Calculated properties

## Al1 C1 In1 Sc2 in P4/mmm, #123
DFT-r2SCAN results
Fermi-level DOS projected onto Sc 3d orbitals (per eV per Sc atom): 0.19
Fermi-level DOS projected onto In 5s orbitals (per eV per In atom): 0.001
Fermi-level DOS projected onto In 5p orbitals (per eV per In atom): 0.11
Fermi-level DOS projected onto Al 3p orbitals (per eV per Al atom): 0.041
Fermi-level DOS projected onto C 2p orbitals (per eV per C atom): 0.039

## As4 Co1 La2 Pd3 in P-4m2, #115
DFT-r2SCAN results
Fermi-level DOS projected onto La 5d orbitals (per eV per La atom): 0.27
Fermi-level DOS projected onto La 4f orbitals (per eV per La atom): 0.075
Fermi-level DOS projected onto Co 3d orbitals (per eV per Co atom): 0.28
Fermi-level DOS projected onto Pd 4d orbitals (per eV per Pd atom): 0.16
Fermi-level DOS projected onto As 4s orbitals (per eV per As atom): 0.019
Fermi-level DOS projected onto As 4p orbitals (per eV per As atom): 0.22

## Ga1 La1 Sr1 in Pnma, #62
DFT-r2SCAN results
Fermi-level DOS projected onto Sr 4d orbitals (per eV per Sr atom): 0.051
Fermi-level DOS projected onto La 5d orbitals (per eV per La atom): 0.13
Fermi-level DOS projected onto La 4f orbitals (per eV per La atom): 0.008
Fermi-level DOS projected onto Ga 4s orbitals (per eV per Ga atom): 0.001
Fermi-level DOS projected onto Ga 4p orbitals (per eV per Ga atom): 0.038

## Cu2 Pt1 Zn4 in I4/mmm, #139
DFT-r2SCAN results
Fermi-level DOS projected onto Pt 5d orbitals (per eV per Pt atom): 0.22
Fermi-level DOS projected onto Cu 3d orbitals (per eV per Cu atom): 0.058
Fermi-level DOS projected onto Zn 3d orbitals (per eV per Zn atom): 0.004